We ran LAK ΔSCF on r2SCAN geometries on a Ti atom (bonded to 1 C at 2.15 Å, 2 O at 2.22 to 2.28 Å and 2 Al at 2.93 to 3.14 Å; bonded to the added O; in the electrode's outer plane) at interstitial O (1.2 Å outside the electrode's outer plane) in a stack of amorphous HfO2 film with Ti3AlC(001) top and bottom electrodes (remark: atoms' shifts narrowly missed their lab check; one small model of the interface; includes a wider rearrangement of the stack; the stack's own moments are left out) and found that its Ti 2p3/2 BE (vs. EF, calibrated to one measured line) is 454.51 eV and its Ti 2p XPS peak shift on the binding-energy scale, measured from the mean position inside the defect-free electrode is 0.34 eV.
We ran DFT (PBEsol) on the band of the skeletal bend at C bonded to three C and N (mixed with the rock of CH3 bonded to C; the highest in wavenumber of 3 such; one mode per cell) at the reacting site before the step O-H* + O-SiH2(NHtBu)* → (O)2SiH2* + tBuNH2 (earlier: SiH2(NHtBu)2 binds at O-H and loses NHtBu as tBuNH2) on a-InGaZnO4 (6.9 OH/nm²) (A_cell = 1.2 nm²) (remark: not checked against measurements; one small patch, and a learned potential made the glass; rough, from few k-points) and found that its absolute IR intensity A per cell (E ∥ surface, both directions summed) is 4.0 km/mol.
When an O atom (bonded to 1 In and 2 Zn; 2.76 Å from the defect) at interstitial H (charge -1; as H on metal; nearest metals In at 1.8 Å, In at 2.7 Å, Zn at 2.9 Å, In at 2.9 Å and Zn at 3.5 Å) in amorphous In-Zn-O with In:Zn = 1:1 is calculated with HSE06 on r2SCAN geometries (remark: such values missed their lab check; a learned potential made the glass; the structure isn't a minimum in HSE06; usually not the lowest form at this charge), the nuclear quadrupole coupling constant C_Q of ¹⁷O is 4.05 MHz.
We ran transition-state theory with Eckart tunneling on ωB97M-V//ωB97X-D3(BJ) on the protonolysis reaction Ta(NH2)Br4(g) + NH3(g) → Ta(NH2)2Br3(g) + HBr(g) (remark: this method missed its lab check on rates) and found that its log10 k at 100 °C (high-pressure limit, k in cm³ molecule⁻¹ s⁻¹) is -18.2, its log10 k at 200 °C (high-pressure limit, k in cm³ molecule⁻¹ s⁻¹) is -17.3, its log10 k at 300 °C (high-pressure limit, k in cm³ molecule⁻¹ s⁻¹) is -16.6 and its log10 k at 400 °C (high-pressure limit, k in cm³ molecule⁻¹ s⁻¹) is -16.1.
When the Na_Mg-Na_Mg associate in MgO (charge -1, spin 1/2, about C2v symmetry, nucleus: Na with 6 O at 2.21 to 2.30 Å, part of the defect, 2.3 Å from the atom with the most spin, mean of 2 alike) is calculated with DD-PBE0 on HSE06 geometries (remark: HSE06, which gave the structure, may spread the hole too far; the isotropic part lacks core polarization), the ²³Na isotropic hyperfine coupling constant is -6.27 MHz and the b(²³Na) [A∥ = a + 2b] is 3.28 MHz.
We ran r2SCAN+rVV10 on r2SCAN geometries on a single interstitial Ti atom in a-AlN (in charge state +4, EF = (E_VBM + E_CBM)/2, averaged over the most favourable site per cell) (remark: not checked against measurements; a learned potential made the glass) and found that its solution energy with bulk titanium as the reference state is 1.56 eV and its formation energy with μ_Ti set to the energy of an isolated Ti atom is -3.31 eV.
When an O atom (bonded to 3 Al at 1.77 to 1.82 Å; 2.3 Å from the defect's centre; 2.8 Å into the amorphous Al2O3 from the interface) at an O vacancy (charge +1; spin moment 1 μB; 4.4 Å into the amorphous Al2O3 from the interface) in a stack of β-Ga2O3(-201) capped with amorphous Al2O3 is calculated with PBEsol ΔSCF on HSE06 geometries (remark: atoms' shifts narrowly missed their lab check; one small model of the interface; the glass has partly ordered; the mean of any spin-split line; includes this model's interface dipole), the O 1s core-level binding-energy shift vs. the mean line in undefected β-Ga2O3 is 1.21 eV.
We ran r2SCAN meta-GGA on an O atom (bonded to 3 In; 3.37 Å from the defect) at interstitial H (charge +1; as a hydroxyl; nearest metals In at 2.6 Å, In at 2.7 Å, In at 2.8 Å, In at 2.9 Å and In at 3.1 Å) in amorphous In-Zn-O with In:Zn = 5:1 (remark: such values missed their lab check; a learned potential made the glass) and found that its nuclear quadrupole coupling constant C_Q of ¹⁷O is 4.65 MHz and its quadrupolar asymmetry parameter ηQ is 0.39.
We ran HSE06 ΔSCF on r2SCAN+rVV10 geometries on an N atom (in C2H7NOSb; bonded to 2 C and Sb; accepting an H bond from O) of the adsorbed product of the step O-Sb(NMe2)2* + H2O → O-Sb(NMe2)(OH)* + HNMe2 (earlier: Sb(NMe2)3 binds at O-H and loses NMe2 as HNMe2) on (101) surface of α-cristobalite SiO2 with a single-silanol density of 4.9 nm⁻² (adsorbate coverage of 0.61 per nm²) (remark: not checked against measurements; the product may have lower forms; less sure, as electrons probably drifted into a level that the hole pulls down) and found that its core-level N 1s binding-energy shift (relative to N bonded to 2 C and Sb in gaseous Sb(NMe2)3) is 1.27 eV.
We ran rev-vdW-DF2//r2SCAN+rVV10 on the reaction N-H* + SiBr4 → N-SiBr3* + HBr (first ligand exchange) on β-Si3N4(0001) slab with 6.0 NH2 and 6.0 NH surface sites per nm² (lateral cell size 1.50 nm²) (remark: not checked against measurements; includes a rearrangement after desorption) and found that its gaseous product desorption energy is -0.15 eV.
We ran r2SCAN on HSE06 geometries on P_Ga in GaP (charge -1, spin 1/2, about C3v symmetry, nucleus: P with 1 P at 2.29 Å and 3 Ga at 2.35 to 2.36 Å, 2.29 Å from the atom with the most spin, mean of 3 alike) (remark: the isotropic part lacks core polarization) and found that its ³¹P Fermi contact hyperfine constant is 195 MHz and its dipolar ³¹P hyperfine coupling T (A∥ = A_iso + 2T) is 36.8 MHz.
We ran LAK on r2SCAN geometries on an O atom (bonded to 3 Ga; 2.86 Å from the defect) at an O vacancy (charge +2; the missing O was bonded to 3 Ga; nearest metals Ga at 1.9 Å, Ga at 2.1 Å, Ga at 2.4 Å, Ga at 3.3 Å and Ga at 3.3 Å) in amorphous phase of In-Ga-Zn-O with 1:3:2 cation stoichiometry (remark: such values missed their lab check; a learned potential made the glass; includes a lasting rearrangement of the glass) and found that its nuclear quadrupole coupling constant C_Q of ¹⁷O is 4.90 MHz.
When a single interstitial Rh atom in a-MgAl2O4 (in charge state +3, EF = (E_VBM + E_CBM)/2, averaged over the most favourable site per cell) is calculated with HSE06 on r2SCAN geometries (remark: not checked against measurements; a learned potential made the glass), the formation energy with μ_Rh set to the energy of an isolated Rh atom is -0.61 eV.
When gaseous TaCl4(NEt2) (name: tetrachloro(diethylamido)tantalum) is calculated with binary-encounter-Bethe (BEB) theory on G0W0 levels//ωB97X-D3(BJ) (remark: not checked against measurements), the total electron-impact ionization cross section at 10 eV is 0.00709 Å², the total electron-impact ionization cross section at 12 eV is 0.739 Å², the total electron-impact ionization cross section at 15 eV is 4.44 Å², the total electron-impact ionization cross section at 20 eV is 12.1 Å², the total electron-impact ionization cross section at 30 eV is 22.5 Å² and the total electron-impact ionization cross section at 50 eV is 30.6 Å².
When 5-layer MoSe2 stacked AbA BcB CaC BcB CaC from bottom to top (stacking sequence read from the bottom up, capital letters denote anions) is calculated with r2SCAN+rVV10, the perpendicular separation of neighbouring atomic planes across the gap between layers 1 and 2 from the bottom is 3.251 Å, the perpendicular separation of neighbouring atomic planes across the gap between layers 2 and 3 from the bottom is 3.243 Å, the perpendicular separation of neighbouring atomic planes across the gap between layers 3 and 4 from the bottom is 3.245 Å and the perpendicular separation of neighbouring atomic planes across the gap between layers 4 and 5 from the bottom is 3.251 Å.
When the TS of the silylation BBr3(g) + SiH2Cl2(g) → BBr2SiHCl2(g) + HBr(g) (singlet reaction channel) is calculated with ωB97X-D3(BJ), the bond-breaking B···Br distance is 2.33 Å, the bond order (Mayer) of the B–Br bond undergoing cleavage is 0.62, the bond-breaking H···Si distance is 2.00 Å, the bond order (Mayer) of the H–Si bond undergoing cleavage is 0.17, the incipient B–Si bond distance is 2.08 Å and the Mayer bond order of the incipient B···Si bond is 0.72.
When a Zn atom (bonded to 4 O; 2.56 Å from the defect) at an O vacancy (charge 0; the missing O was bonded to 1 Ga and 3 Zn; nearest metals Ga at 1.6 Å, Zn at 1.7 Å, Zn at 2.6 Å, Zn at 2.8 Å and Ga at 3.2 Å) in amorphous Ga-Zn oxide (Ga:Zn = 1:5) is calculated with HSE06 on r2SCAN geometries (remark: such values missed their lab check; a learned potential made the glass), the zinc-67 quadrupolar coupling C_Q is 34.8 MHz.
When S_O in orthorhombic PbZrO3 (4f site, 2 × Zr at mean 2.05 Å) is calculated with r2SCAN with HSE06 band edges (remark: a charge may not be stable; a lower state may be missing; the host's gap is unsure; the carriers probably lie mostly on the host's atoms), the E(0/2-) - E_VBM is 3.72 eV and the E_CBM - E(0/2-) is 0.14 eV.
We ran rev-vdW-DF2 on CH2N* → HCN* + H* on the Al-terminated D0₂₃ ZrAl3(110) surface and found that its transition-state C–H bond length for the bond being broken is 1.61 Å, its ν_imag of the transition state (magnitude, slab frozen) is 779 cm^-1, its transition-state net Bader charge of the adsorbate is -2.50 e and its E_ZPE(TS) − E_ZPE(IS) is -0.15 eV.
We ran r2SCAN meta-GGA on a free-standing 0.24 nm thick (110) film of ScAl (Pm-3m) (1 atomic layer) (remark: the relaxation wasn't fully converged; magnetic here, unlike the bulk, perhaps spuriously) and found that its DOS at EF is 1.14 states/(eV atom).
We ran ωB97M-V//ωB97X-D3(BJ) on the gas-phase dissociative ionization e⁻ + BMe3(thf) → BMe3⁺ + THF + 2 e⁻ (thf: tetrahydrofuran) (remark: not checked against measurements) and found that its thermochemical reaction threshold ΔE(0 K) is 10.09 eV.
We ran PBEsol ΔSCF on HSE06 geometries on an O atom (bonded to 4 Hf at 2.07 to 2.35 Å; 2.6 Å from the defect's centre; 2.4 Å into the monoclinic HfO2 from the interface) at an O vacancy (charge +2; 3.5 Å into the monoclinic HfO2 from the interface) in a stack of monoclinic HfO2(001) on amorphous SiO2 (remark: atoms' shifts narrowly missed their lab check; one small model of the interface; atoms move off their sites; the defect has rebonded away from its first site) and found that its O 1s BE shift vs. the same atom without the defect is 0.64 eV, its O 1s initial-state shift referenced to the same atom without the defect is 0.67 eV and its final-state (screening) contribution to the O 1s binding energy shift relative to the same atom in the defect-free structure is -0.03 eV.
When the reaction Zn-O + NH3 → Zn-NH2 + H-O of one molecule with one Zn-O bond in non-crystalline ZnSnO3 (a single bond of length 2.01 Å selected for low TS energy, target Zn bound to 4 O, departing O bound to 2 Sn plus 1 Zn at 98° and 132° from the bond) is calculated with transition-state theory on r2SCAN+rVV10 (remark: not checked against measurements; a learned potential made the glass; other bonds change too; may be several orders of magnitude too high; the search is unsure in glasses with a metal; rough, as the saddle's unstable mode wasn't resolved; the energy may include a settling of the glass; a higher saddle may lie on the way; no tunnelling or back reaction), the log10 per-bond rate (s⁻¹, equilibrated with 1 bar of gas, 25 °C) is -7.8.
We ran r2SCAN+rVV10 on rev-vdW-DF2 geometries on an ordered monolayer of the carboxylic acid C13H10O2 (R-COOH → RCOO* + ½ H2, R = biphenyl-4-yl) on bare (111)-oriented rhodium surface (remark: this kind of calculation missed its lab check) and found that its energetically most favorable coverage on a per-molecule basis (out of 3.22, 4.02 and 4.6) is 4.60 molecules/nm².
We ran r2SCAN ΔSCF on r2SCAN+rVV10 geometries on a surface Si atom (bonded to 3 Si, and to Ru of the adsorbate; 2.6 Å below the adsorbate-free surface's top heavy atom) beside reacted RuO4 (split into O2Ru (on Si) and 2 × O (on Si)) on Si(100)-(2×1), with one F on each dimer atom (coverage 0.85 per nm²) (remark: its lab check passed, but had no case like this; other products may be lower) and found that its binding energy Eb of the silicon 2p3/2 level with respect to the vacuum level of the surface without adsorbates (calibrated to one measured line) is 105.65 eV, its silicon 2p3/2 core-electron binding energy shift (ΔCEBE) from the same level in the substrate is 0.11 eV, its initial-state part of BE(Si 2p3/2) − BE(substrate Si 2p3/2) is 0.10 eV and its Si 2p3/2 core-level shift from the substrate line (final-state part only) is 0.01 eV.
We ran DD-RSH-CAM on a vanadium dopant on a Ga site in luzonite-type Ga3AlAs4 (chemically ordered alloy) (remark: less sure for a partly filled d or f shell; this method missed its lab check) and found that its E(0/-) - E_VBM is 1.21 eV and its E_CBM - E(0/-) is 0.69 eV.
We ran PBEsol on r2SCAN geometries on an extra Ge atom in amorphous SiOCN with 11% H (charge 0, mean over cells' lowest sites) (remark: not checked against measurements; the glass is a bond-switching model) and found that its solution energy with bulk germanium as the reference state is 1.48 eV and its formation energy with μ_Ge set to the energy of an isolated Ge atom is -2.67 eV.
When the Cl_Se-H_i associate in ZnSe (charge 0, C2v symmetry, local vibrational mode: the highest of 4, an asymmetric Zn-H-Zn stretch) is calculated with r2SCAN meta-GGA (remark: rough, as the stretch pulls hard on its neighbours), the harmonic vibrational wavenumber is 1622 cm^-1, the harmonic mode frequency ω (64-site supercell, Brillouin zone sampled at one point) is 1623 cm^-1 and the harmonic frequency with the defect's H replaced by D is 1151 cm^-1.
We ran r2SCAN meta-GGA on a Zn atom (bonded to 4 O; 2.34 Å from the defect) at an O vacancy with one H 2.4 Å away (charge -1; as H on metal; the missing O was bonded to 2 In, 1 Ga and 1 Zn; the metals nearest to the vacant site are In at 1.7 Å, Ga at 1.9 Å, Zn at 2.3 Å, In at 2.6 Å and Zn at 3.4 Å) in amorphous In-Ga-Zn oxide (In:Ga:Zn = 1:3:6) (remark: not checked against measurements; a learned potential made the glass; it may ionize in a larger cell; metals trap two of the electrons, and in HSE06 such forms are almost never as stable as charge +1; without the cell's charged background, about 0.2 eV higher per unit of positive charge; with the core hole its sign may differ) and found that its Zn 1s binding energy shift without final-state effects, relative to the Zn average in the defect-free film is 0.18 eV and its initial-state Zn 1s core-level binding energy shift relative to the same atom in the defect-free structure is 0.49 eV.
When the reactant complex of the gas-phase protolysis Rh(OH)2F4 + H2O → Rh(OH)3F3 + HF (quartet) is calculated with r2SCAN-D4//ωB97X-D3(BJ) (remark: not checked against measurements), the ΔH_298 with respect to the isolated reactants is -31.8 kJ/mol.
When an ordered monolayer of the thiol C10H5F17S (R-SH → RS* + H*, R = 1H,1H,2H,2H-perfluorodecyl, H* on a surface anion) on bare tetragonal SrTiO3(001), SrO-ended (molecular coverage 1.65 nm⁻², 1 per periodic cell) is calculated with rev-vdW-DF2, the number of gauche dihedrals in the tail chains is 1 per cell, the mean number of surface anchoring bonds is 5 per molecule, the mean d(F_mol–Sr_surf) is 2.96 Å and the mean d(S_mol–Sr_surf) is 3.09 Å.
When the gas-phase dissociative ionization e⁻ + GaMe(OtBu) → Ga(OtBu) + CH3⁺ + 2 e⁻ is calculated with CCSD(T)//ωB97X-D3(BJ) (remark: not checked against measurements), the thermochemical reaction threshold ΔE(0 K) is 10.67 eV.